Calculated properties

transition-state theory with Eckart tunneling on r2SCAN-D4//ωB97X-D3(BJ) run on gas-phase reaction Si(CH3)2(N(CH3)2)2 + Si(OH)(OSiH3)3 → Si(CH3)2(N(CH3)2)(OSi(OSiH3)3) + HN(CH3)2, second reactant: a molecular model of a lone silanol; surface modeled: silica (remark: not checked against measurements; part of the path wasn't followed, so the barrier may be higher) finished: log10 of the rate constant in cm³ molecule⁻¹ s⁻¹ (100 °C, high-pressure limit) = -21.9, log10 of the rate constant in cm³ molecule⁻¹ s⁻¹ (200 °C, high-pressure limit) = -21.2, log10 of the rate constant in cm³ molecule⁻¹ s⁻¹ (300 °C, high-pressure limit) = -20.7, log10 of the rate constant in cm³ molecule⁻¹ s⁻¹ (400 °C, high-pressure limit) = -20.3